At the r²SCAN level, the Ca_Ru defect in orthorhombic B₂Ru (1 in 8) shows a lattice constant a of 2.868 Å, a lattice constant b of 4.675 Å, a lattice constant c of 4.156 Å, a mean distance from the doped site to its 8 nearest neighbours of 2.388 Å and a change in volume per atom of 3.662 %. At the LDA level, the Rbᵢ× defect in RbScTe₂ (space group P6₃/mmc, No. 194) (32-atom cell, from the pure elements) (remark: doubtful: it includes the strain energy of another functional's geometry) shows a formation energy of 0.7 eV.